Calculated properties

r2SCAN+rVV10 run on monoclinic NiN6H12O4 (#12) finished: max. atomic spin moment ms = 1.571 μB
SCAN run on orthorhombic YGaN2 (#26) finished: reciprocal of the direction-averaged inverse hole effective mass = 1.239 m0